InGaZnO4 in the amorphous phase, O atom (bonded to 1 In and 3 Zn; 3.88 Å from the defect) at an O vacancy (charge +2; the missing O was bonded to 1 In, 1 Ga and 1 Zn; nearest metals In at 2.2 Å, Ga at 2.4 Å, Zn at 2.7 Å, Zn at 2.8 Å and In at 3.2 Å) by HSE06 on r²SCAN geometries (remark: such values missed their lab check; a learned potential made the glass) -> quadrupole coupling C_Q of ¹⁷O -1.35 MHz